Q: What does HSE06-D3//r2SCAN+rVV10 give for SF6 on Si(100)-(2×1) with each dimer atom capped by a single F (coverage 0.85 per nm², reacted: split into SF4 (unbound) and 2 × F (on Si), 2 S-F bonds opened) (remark: not checked against measurements; other products may be lower)?
A: The energy of reactive adsorption from the gas phase, negative for exothermic adsorption is -3.81 eV.

Task: estimate the r2SCAN+rVV10 result for XeF2 on hydroxylated m-HfO2 (-111) with 2.3 on-top OH, 2.3 bridging OH and 2.3 co-adsorbed H2O molecules per nm² (coverage 0.76 per nm², reacted: split into Xe (unbound) and 2 × F (on Hf), 2 Xe-F bonds opened) (remark: not checked against measurements; other products may be lower).
Answer: energy of reactive adsorption from the gas phase, negative for exothermic adsorption -2.86 eV

Task: estimate the vdW-DF2 result for ClF3 on an otherwise clean Mo(110) surface (coverage 0.89 per nm², reacted: split into Cl (on Mo) and 3 × F (on Mo), 3 Cl-F bonds opened) (remark: the same calculation in r2SCAN+rVV10 missed its lab check).
Answer: energy of reactive adsorption from the gas phase, negative for exothermic adsorption -13.00 eV

Q: What does r2SCAN+rVV10 give for SiH2 adsorbed on bare Ru(0001) (coverage 0.99 per nm², reacted: split into SiH (on Ru) and H (on Ru), 1 Si-H bond opened) (remark: this method missed its lab check; other products may be lower)?
A: The energy of reactive adsorption from the gas phase, negative for exothermic adsorption is -5.30 eV.

Task: estimate the rev-vdW-DF2//r2SCAN+rVV10 result for GeH2 adsorbed on hydroxylated α-cristobalite SiO2(101) with 4.9 single Si–OH groups per nm² (coverage 0.61 per nm², reacted: GeOH3 (with OH from the surface, on Si)) (remark: the same calculation in r2SCAN+rVV10 missed its lab check; other products may be lower).
Answer: energy of reactive adsorption from the gas phase, negative for exothermic adsorption -0.81 eV

Task: estimate the rev-vdW-DF2 result for BCl3 on an otherwise clean Ir(111) surface (coverage 0.98 per nm², reacted: split into BCl2 (on Ir) and Cl (on Ir), 1 B-Cl bond opened) (remark: the same calculation in r2SCAN+rVV10 missed its lab check; other products may be lower).
Answer: energy of reactive adsorption from the gas phase, negative for exothermic adsorption -1.38 eV

Q: What does r2SCAN+rVV10 give for 1,3-dimethylimidazol-2-ylidene adsorbed on Si0.5Ge0.5(100)-(2×1), with one H on each dimer atom (coverage 0.82 per nm², reacted: C5H9N2 (with H from the surface, unbound)) (remark: not checked against measurements; one random arrangement of the alloy; other products may be lower)?
A: The energy of reactive adsorption from the gas phase, negative for exothermic adsorption is -1.17 eV.